First-principles data

Ti₃Al (trititanium aluminide) (#194), shear strain of +1.2% between the [0001] and [11̄00] directions / MEAM (force field) / lowest optical phonon frequency at Γ (imaginary shown as negative): 129.9 1/cm